DFT results

Zr6O11 [Pmm2], (100) surface, ending in Zr3O5 over Zr3O6, from the bulk band edges
functional: HSE06 hybrid DFT
E_vac − E_CBM: 2.3 eV

ScYSrTe₄ (001) surface [P2/m], top layer a half-occupied layer of Sr, then 2 Te, from the bulk band edges
functional: r²SCAN+rVV10
E_vac − E_CBM: 2.0 eV

VGaMgO₄ (001) surface [Imma], top layer Ga, then V₂O₄, from the bulk band edges
functional: r²SCAN+U
E_vac − E_CBM: 3.4 eV

ordered AgInSe₁.₅S₀.₅ (201̄) surface [C2], top layer Se, then In, Se and In, from the bulk band edges
functional: r²SCAN+rVV10
E_vac − E_CBM: 5.2 eV

As₂SeS₂ (110) surface [P2₁/c], top layer a half-occupied layer of S, then As, a half-occupied layer of S, As, S, As, a half-occupied layer of S and Se, from the bulk band edges
functional: HSE06 hybrid DFT
E_vac − E_CBM: 4.2 eV

ZrZnMgO₄ (101) surface [Imma], top layer a half-occupied layer of Mg, then Zn, from the bulk band edges
functional: HSE06 hybrid DFT
E_vac − E_CBM: 0.9 eV

CuC₂S₂O₆F₆ (001) surface [P1̄], top layer 2 F, then F, from the bulk band edges
functional: HSE06 hybrid DFT
E_vac − E_CBM: 4.5 eV

Ag₂SrTe₂ (101̄2) surface [P3̄m1], top layer Te, then Ag, from the bulk band edges
functional: r²SCAN+rVV10
E_vac − E_CBM: 3.4 eV